We ran PET-OMAD-S (machine-learned potential) on monoclinic Si₂SeS₃ in C2, no. 5 and found that its transverse speed of sound in a polycrystal is 2.567 km/s and its elastic Debye temperature is 298.2 K.
When cubic HfAuIn in F4̄3m, no. 216 is calculated with evGW0@r2SCAN, the calculated band gap is 0.61 eV.
When tetragonal KCdAs in P4/nmm, no. 129 is calculated with r2SCAN meta-GGA, the formation energy is -0.56 eV/atom.
When TiNb2Mo3 in Cmm2 (+2.4% biaxial strain in the (100) plane) is calculated with r2SCAN meta-GGA, the lowest optical phonon at the zone centre (negative if imaginary) is 62.22 cm⁻¹.